First-principles data

crystal; symmetry; system; functional; result
3R-molybdenum disulfide; R3m; substitutional Mg impurity at the Mo site; DFT-HSE06; "d_min(Mg–S), q = 0 2.50 angstrom; Mg displacement from the ideal lattice site, charge state 0 0.01 angstrom; d_min(Mg–S), q = -1 2.49 angstrom; Mg displacement from the ideal lattice site, charge state -1 0.02 angstrom; d_min(Mg–S), q = -2 2.48 angstrom; Mg displacement from the ideal lattice site, charge state -2 0.01 angstrom"
wurtzite cadmium sulfide; P6₃mc; substitutional Mg impurity at the Cd site; DFT-HSE06; "d_min(Mg–S), q = 0 2.45 angstrom; Mg displacement from the ideal lattice site, charge state 0 0.01 angstrom"